First-principles data

HSE predicts that AlInN3Sc (Imm2, no. 44) (-1.5% [001] uniaxial strain) has a theoretical minimum direct band gap of 3.478 eV.

GGA-PBE gives Hf2GeSiO8 (I-4) a theoretical minimum direct band gap of 4.398 eV.

GGA-PBEsol predicts that AsNiSc (F-43m, no. 216) has a theoretical minimum direct band gap of 1.287 eV.

PBE+D3(BJ) gives ordered SnS0.5Se1.5 (P-3m1, no. 164) (biaxially strained by -1% in the (0001) plane) a theoretical minimum direct band gap of 0.842 eV.

WC gives BaHf2O6Sr (Fm-3m, no. 225) a theoretical minimum direct band gap of 3.559 eV.

HSE06@PBE predicts that ordered Si0.5Ge0.5 (R-3m, no. 166) (+2% [11-20] uniaxial strain) has a theoretical minimum direct band gap of 0.906 eV.

PBE0@PBE predicts that AuITe (P21/c, no. 14) (biaxially strained by +1.5% in the (010) plane) has a theoretical minimum direct band gap of 2.128 eV. Experimentally, unstrained AuITe (P21/c) has an optical gap of 0.9 eV (approximate value, spectral reflectance).

HSEsol predicts that GaInO6Sc2 (R3, no. 146) has a theoretical minimum direct band gap of 4.803 eV.

HSE predicts that ordered RuGe0.75Si0.25 (R3, no. 146) (biaxially strained by +1% in the (11-20) plane) (remark: doubtful: the step to a band edge, which was taken from another method's bands, may not hold here) has a theoretical minimum direct band gap of 0.662 eV.

GW (G₀W₀@PBEsol) predicts that rock-salt quicklime (biaxially strained by +2% in the (001) plane) has a theoretical minimum direct band gap of 5.928 eV. In the lab, unstrained CaO (NaCl type, Fm-3m) shows a smallest direct gap of 6.88 eV (single crystal, 2 K, direct gap at X point).

HSE gives InN3ScY (C2/m, no. 12) (at 16 GPa) a theoretical minimum direct band gap of 2.619 eV.

HSE predicts that GeO6SiTi (P2, no. 3) (biaxially strained by -3% in the (001) plane) has a theoretical minimum direct band gap of 6.175 eV.

PBE0@PBE predicts that WSeTe (R3m) has a theoretical minimum direct band gap of 2.604 eV.

GW (G₀W₀@PBE) predicts that ordered Mg0.75Zn0.25O (P4/mmm, no. 123) (under uniaxial strain of -3.6% in the [001] direction, other dimensions fixed) has a theoretical minimum direct band gap of 5.765 eV.

B3LYP predicts that C4HfSi2Ti (P3m1, no. 156) ((0001) plane strained biaxially by +3%, remaining dimensions unchanged) has a theoretical minimum direct band gap of 2.465 eV.

PBE0 gives MoSTe (R3m) (+3% biaxial strain in the (0001) plane, other dimensions held) a theoretical minimum direct band gap of 2.389 eV.